First-principles data

formula  symmetry  functional  mean nearest-neighbour distance of Te [Å]
B2TeSeS2  P-1  HSE06+D3  2.126
B4Te3SeS4  P1  HSE06+D3  2.131